| Formula | Space group | Case | Functional | Result |
|---|---|---|---|---|
| skutterudite BaPt4Ge12 (110) surface | - | terminated by 2 Ge over Pt2Ge2 and, on the other side, terminated by Ge over 2 Ge | r²SCAN | mean surface energy γ 0.96 J/m2; tensile surface stress averaged over both faces and all in-plane directions -0.5 N/m |
| Ag2ZnSiTe4 | I-4 | Li on Zn's site | HSE | (−/0) thermodynamic transition level above the valence band edge 0.04 eV; (−/0) thermodynamic transition level below the conduction band edge 1.51 eV |